* trigonal Sn2GeTe3 (P-3m1), +2% (11-20) biaxial strain: DFT (PBEsol) mean in-plane normal stress in the tension-positive convention 1.872 GPa
* stannite-type CZTSe, +4.5% (001) biaxial strain: DFT (PBE) (remark: doubtful) mean in-plane normal stress in the tension-positive convention 2.611 GPa
* orthorhombic CuYOS (Pmm2), +1.6% (001) biaxial strain: DFT (PBEsol) (remark: doubtful) mean in-plane normal stress in the tension-positive convention 3.001 GPa
* FeCoNi2 (Cm), +2% biaxial strain in the (001) plane: DFT-LDA mean in-plane normal stress in the tension-positive convention 6.870 GPa
* hexagonal intermetallic AgZn3 (P-6m2), +1.2% (0001) biaxial strain: r2SCAN meta-GGA mean in-plane normal stress in the tension-positive convention 2.006 GPa
* trigonal hafnium niobium oxide Hf2NbO6 (P-3m1), +3% (0001) biaxial strain: r2SCAN meta-GGA mean in-plane normal stress in the tension-positive convention 8.235 GPa
* trigonal SiGe15 (P3m1), -1% (0001) biaxial strain: DFT (PBEsol) mean in-plane normal stress in the tension-positive convention -1.688 GPa
* monoclinic GeSi5N8 (Pm), biaxially strained by +2.4% in the (010) plane, cell otherwise fixed: DFT-LDA mean in-plane normal stress in the tension-positive convention 13.04 GPa
* tetragonal SnSi2Ge3 (I-4m2), +3% (001) biaxial strain: DFT (PBE) mean in-plane normal stress in the tension-positive convention 3.035 GPa
* TiSiO4 (C2), +0.5% biaxial strain in the (001) plane: WC mean in-plane normal stress in the tension-positive convention 0.727 GPa
* tetragonal intermetallic AuInSn2 (P4mm), +1.5% (001) biaxial strain: DFT (PBEsol) mean in-plane normal stress in the tension-positive convention 0.146 GPa
* trigonal MgSr2BaGe2O8 (P-3m1), -3% (0001) biaxial strain: DFT (PBE) mean in-plane normal stress in the tension-positive convention -6.558 GPa